First-principles data

compound & space group & case & functional & remark & result \\
\hline
3C-SiC & F-43m & Ru on Si's site, in its lowest form at each charge & HSE & not checked against measurements & charge-state transition level (0/+1) referenced to the VBM 0.80 eV; pressure coefficient of ε(+1/0) − E_V 6 meV/GPa; pressure coefficient of E_C − ε(+1/0) -8 meV/GPa \\
gas-phase reaction GaF3(thf) → GaF3 + THF & - & thf: tetrahydrofuran & ωB97M(2)//PBE0-D3(BJ) & this method missed its lab check & bond dissociation energy at 298 K (as an enthalpy) 137.3 kJ mol⁻¹ \\
amorphous In-Ga-Zn oxide (In:Ga:Zn = 4:1:1) & - & O atom (neighbours Zn at 2.02 Å (which has 4 O), In at 2.13 Å (5 O), In at 2.23 Å (5 O), In at 2.26 Å (5 O); 2.54 Å from the defect) at interstitial H (charge -1; as H on metal; nearest metals In at 1.8 Å, In at 2.0 Å, In at 2.9 Å, In at 3.0 Å and Ga at 3.0 Å) & LAK ΔSCF on r2SCAN geometries & not checked against measurements; a learned potential made the glass; usually not the lowest form at this charge; without the cell's charged background, about 0.2 eV higher per unit of positive charge & ΔBE(O 1s) relative to the O mean in the defect-free film -0.64 eV \\
Sr-doped rutile TiO2 with 1 Sr replacing Ti and 1 O vacancy per 8 formula units & - & lowest arrangement found, stress-free, space group Cm & r2SCAN+rVV10 & not checked against measurements & ECN of Sr 5.8; largest deviation of Sr from its ideal lattice site 0.45 angstrom; largest deviation of O from its ideal lattice site 0.59 angstrom \\
c-silicon & - & defect pair of a substitutional Al atom and a substitutional Ga atom, charge -1, spin 1/2, about C3v symmetry, nucleus: Si with 4 Si at 2.35 to 2.36 Å, 7.85 Å from the atom with the most spin, mean of 3 alike & HSE & the isotropic part lacks core polarization & isotropic hyperfine constant a(²⁹Si) -5.68 MHz; silicon-29 dipolar hyperfine coupling constant (A∥ − A_iso)/2 -1.30 MHz \\
OH on clean CoSi2(111) with a Si-Co-Si trilayer termination & - & coverage 0.91 per nm², intact & RPBE & - & shortest adsorbate–surface O–Si distance 1.73 angstrom \\
pristine am-InGaZnO4 surface & - & N atom (bonded to 2 C and Zr, and to Ga of the surface) of intact adsorbed ZrCp(NMe2)3, coverage 0.86 per nm² & r2SCAN ΔSCF on r2SCAN+rVV10 geometries & its lab check passed, but had no case like this; one small patch, and a learned potential made the glass; at best metastable, as a reacted form is lower & N 1s BE (vs. E_vac of the adsorbate-free surface, one-point calibration to experiment) 404.04 eV \\
α-quartz silica & P3_221, No. 154 & Na interstitial defect, net spin 0 μB at charge +1 and 1 μB at charge 0 & r²SCAN & one charge is never the lowest (negative U); one vibration describes it poorly; from an extrapolated curve; such values missed their lab check & Huang–Rhys S of the final charge state 0 after a vertical transition at the geometry of charge state +1 110 \\